First-principles data

Q: What does r²SCAN+U give for a random alloy of Y2Mo1.75Ti0.25O7 (I41/a)?
A: The mean sizes of spin moments in atomic spheres (Mo) is 1.14 μB.

Task: estimate the r²SCAN result for a random mixed crystal of Lu2Ru1.25Sn0.75O7 (No. 227).
Answer: mean sizes of spin moments in atomic spheres (Ru) 1.20 μB

Task: estimate the r²SCAN result for a random mixed crystal of Co2MnGa0.25Sb0.75 (No. 225).
Answer: mean sizes of spin moments in atomic spheres (Co) 1.16 μB, mean sizes of spin moments in atomic spheres (Mn) 3.42 μB and mean sizes of spin moments in atomic spheres (Ga) 0.07 μB

Task: estimate the r²SCAN result for a random mixed crystal of NiPt1−xFex (x = 0.25) (No. 123).
Answer: mean sizes of spin moments in atomic spheres (Ni) 0.91 μB, mean sizes of spin moments in atomic spheres (Pt) 0.34 μB and mean sizes of spin moments in atomic spheres (Fe) 3.28 μB

Task: estimate the r²SCAN result for a random alloy of Ca0.25Y0.75Mn2Ge2 (I4/mmm).
Answer: mean sizes of spin moments in atomic spheres (Mn) 3.55 μB

Q: What does r²SCAN give for a random mixed crystal of Cu2Hg0.5Fe0.5GeS4 (No. 121)?
A: The mean sizes of spin moments in atomic spheres (Fe) is 3.23 μB.

Q: What does r²SCAN give for a random mixed crystal of CrxMn1−xSi (x = 0.5) (No. 198)?
A: The mean sizes of spin moments in atomic spheres (Cr) is 1.38 μB, the mean sizes of spin moments in atomic spheres (Mn) is 1.96 μB and the mean sizes of spin moments in atomic spheres (Si) is 0.08 μB.

Q: What does r²SCAN give for a random alloy of Gd0.125Y0.875NbO4 (C2/c)?
A: The mean sizes of spin moments in atomic spheres (Gd) is 6.88 μB.

Q: What does r²SCAN+U give for a random mixed crystal of Ba3Mn0.5V1.5O8 (No. 166)?
A: The mean sizes of spin moments in atomic spheres (Mn) is 1.53 μB.

Task: estimate the r²SCAN result for a random mixed crystal of AlxMn1−xAs (x = 0.733) (No. 216).
Answer: mean sizes of spin moments in atomic spheres (Mn) 3.89 μB and mean sizes of spin moments in atomic spheres (As) 0.07 μB

Task: estimate the r²SCAN result for a random mixed crystal of La3Ir0.25Sb0.75O7 (No. 63).
Answer: mean sizes of spin moments in atomic spheres (Ir) 0.80 μB

Task: estimate the r²SCAN+U result for a random mixed crystal of NixFe1−xTiO3 (x = 0.5) (No. 148).
Answer: mean sizes of spin moments in atomic spheres (Fe) 3.41 μB and mean sizes of spin moments in atomic spheres (Ni) 1.70 μB